First-principles data

Compound; Symmetry; System; Method; Remark; Result
rhombohedral Ag₆Au₇; R3̄m, rhombohedral; (101̄1) surface, film 13.9 angstroms in thickness; DFT (PBEsol); doubtful: this method may have relaxed the cell to another structure than the given one; surface energy σ 0.9 J m⁻²
Ni10InSn5; Immm; -; DFT (PBEsol); doubtful: the cell and its end members may not have kept one structure; Ni₅In₃–Ni₅Sn₃ mixing energy (Cmmm endmembers as reference) -2.689 meV per atom
KLiCdO2; C2/m; -; DFT (PBEsol); -; enthalpy of formation -1.4 eV/atom
monoclinic BiSc₃S₆; P2₁/m, monoclinic; (010) surface, film 5.6 angstroms in thickness; r2SCAN meta-GGA; -; E_vac − E_VBM 6.5 eV
Li2S; P63/mmc; (11-20) surface, 9.7 Å film; DFT-LDA; doubtful: it includes the strain energy of another functional's geometry; surface energy σ 0.6 J m⁻²
Ag2CdSiTe4; I-42m; (100) surface, 12.5 Å film; MS-PBEl; -; electron affinity 4.3 eV
Sr4MgZnSbAs3; Cm; -; HSE06 hybrid DFT; -; enthalpy of formation -1.1 eV/atom
triclinic TeSe₃O; P1, triclinic; Bi-on-Se substitution (site 4 of 6), 1 out of 18; HSE06 hybrid DFT; -; "calculated widest DOS gap near the Fermi level E_F 0.882 eV; calculated ε(lowest unoccupied) − ε(highest occupied) 0.000 eV"